{"formula": "V4Si", "sg": "No. 87", "xc": "DFT (r2SCAN)", "volume [Å3/atom]": 13.1}
{"formula": "Pa2GeTe", "sg": "No. 166", "xc": "r2SCAN+rVV10", "net magnetic moment μ [μ_B/atom]": 0.00}